First-principles data

According to r²SCAN, cleavage on the (001) plane of Pt2Si [I4/mmm] (cleaved between atomic layers 1.49 Å apart, one surface Si-terminated and the other Pt-terminated) has a rigid-body separation energy E_sep at a crack opening of 0.15 Å of 0.115 J m⁻², a rigid-body separation energy E_sep at a crack opening of 0.3 Å of 0.397 J m⁻², a rigid-body separation energy E_sep at a crack opening of 0.45 Å of 0.768 J m⁻², a rigid-body separation energy E_sep at a crack opening of 0.6 Å of 1.173 J m⁻², a rigid-body separation energy E_sep at a crack opening of 0.8 Å of 1.706 J m⁻² and a rigid-body separation energy E_sep at a crack opening of 1.05 Å of 2.291 J m⁻².
At the r²SCAN level, cleavage on the (111) plane of AlP [F-43m] (cleaved between atomic layers 2.37 Å apart, one surface Al-terminated and the other P-terminated) shows a rigid-body separation energy E_sep at a crack opening of 1.05 Å of 1.892 J m⁻², a rigid-body separation energy E_sep at a crack opening of 1.4 Å of 2.507 J m⁻², a rigid-body separation energy E_sep at a crack opening of 1.9 Å of 3.077 J m⁻², a rigid-body separation energy E_sep at a crack opening of 2.6 Å of 3.458 J m⁻² and a rigid-body separation energy E_sep at a crack opening of 3.6 Å of 3.644 J m⁻².